Calculated properties

1. InGaZnO$_{4}$ (amorphous), nearest metal to an H on metal at an O vacancy holding one H (charge -1; with two electrons trapped on metals): r2SCAN meta-GGA (remark: such values missed their lab check; a learned potential made the glass; most sites may ionize in a larger cell; some sites aren't minima in HSE06; some sites include a lasting rearrangement of the glass; most sites are probably less stable than at charge +1) size of the quadrupole coupling C_Q of ⁷¹Ga (mean over 24 sites where that is Ga) 20.4 MHz, size of the quadrupole coupling C_Q of ⁷¹Ga (lowest of 24 sites where that is Ga) 7.9 MHz, size of the quadrupole coupling C_Q of ⁷¹Ga (highest of 24 sites where that is Ga) 36.3 MHz, scatter (1σ) of the size of the quadrupole coupling C_Q of ⁷¹Ga (over 24 sites where that is Ga) 7.9 MHz, size of the quadrupole coupling C_Q of ⁷¹Ga (mean over the 13 sites where it's bonded to 3 O and 1 H) 20.9 MHz, size of the quadrupole coupling C_Q of ⁷¹Ga (mean over the 10 sites where it's bonded to 4 O and 1 H) 19.8 MHz